[r²SCAN+rVV10] F8HgO2V2 [P-1]: mean Bader basin volume (Hg) = 16.6 Å³, mean Bader basin volume (V) = 6.4 Å³, mean Bader basin volume (O) = 15.7 Å³, mean Bader basin volume (F) = 12.8 Å³
[r²SCAN+rVV10] Be2Cl8NpTl [R-3]: volume = 24.4 Å³ per atom
[DFT-r2SCAN] Np2PtRbS4 [Cmcm]: states at Fermi level with spin-orbit coupling = 0.35 per eV per atom
[DFT-r2SCAN] Au5Ca6In [Cmmm]: unscreened plasma energy of free electrons = 4.93 eV, least unscreened plasma energy over polarisations = 4.29 eV, lowest plasmon = 10.85 eV, plasmonic quality −ε1/ε2 at 633 nm = 1.8, sunlight absorbed by an opaque piece = 29 %, daylight through a 10 nm film = 62 %
[DFT-r2SCAN] BaLaZn10 [Pmmm] (remark: metallic, and in good metals electrons carry most of the heat): bulk over shear modulus = 2.07, longitudinal sound speed = 4.00 km/s, transverse sound speed = 2.17 km/s, mean sound speed = 2.42 km/s, Debye temperature = 271 K, minimum lattice thermal conductivity = 0.66 W/(m K)
[DFT-r2SCAN] BaRhSn [P4/nmm]: interband ε2 (0.5 eV) = 9.9, interband ε2 (0.75 eV) = 9.0, interband ε2 (1 eV) = 12, interband ε2 (1.25 eV) = 23, interband ε2 (1.5 eV) = 24, interband ε2 (2 eV) = 10
[DFT-HSE06] Cr2LiN4Na [I-4]: calculated band gap = 0.07 eV
[DFT-r2SCAN] Ba2Pd6GeBi [C2/m]: reflectance (450 nm) = 51 %, reflectance (550 nm) = 51 %, reflectance (633 nm) = 50 %, reflectance (650 nm) = 50 %
[DFT-r2SCAN] H2KNO3S [Pbcm]: field gradient Vzz (S) = 2.61 ×10²¹ V/m², field gradient's asymmetry (S) = 0.07, quadrupole coupling size (S) = 4.39 MHz, highest NQR line (S) = 2.20 MHz
[DFT-r2SCAN] Cs5OsO6 [C2/m]: nearest neighbours (Os–O) = 1.90 Å, nearest neighbours (Cs–O) = 2.83 Å
[DFT-r2SCAN] LaNiPdSn2 [P4/nmm]: interband ε2 (0.5 eV) = 53, interband ε2 (0.75 eV) = 33, interband ε2 (1 eV) = 25, interband ε2 (1.25 eV) = 19, interband ε2 (1.5 eV) = 14, interband ε2 (2 eV) = 13
[DFT-r2SCAN] FeMnO5Y [Pbam]: mean spins with what they induce (Mn) = 2.83 μB, mean spins with what they induce (Fe) = 4.82 μB
[r²SCAN+U] Mn2O10P3 [P-1]: effective density of valence states at 300 K = 2.9e+20 per cm³, distance to the next valence band of its spin = 0.09 eV, distance to the valence top of the other spin = 1.18 eV
[DFT-r2SCAN] Mg2Rh2Y [P4/mbm]: unscreened plasma energy of free electrons = 3.83 eV, least unscreened plasma energy over polarisations = 3.27 eV, lowest plasmon = 8.21 eV, sunlight absorbed by an opaque piece = 44 %, daylight through a 10 nm film = 23 %, width of hyperbolic range = 0.00 eV
[DFT-r2SCAN] AsLaP [P21/c]: band centre from the valence band top (filled shells, As 4p) = -3.08 eV, electrons per atom (filled shells, P 3p) = 3.7, band centre from the valence band top (filled shells, P 3p) = -2.42 eV
[DFT-HSE06] CuNiSbS4 [Imma]: calculated least direct gap = 0.68 eV, calculated band gap with spin-orbit coupling = 0.67 eV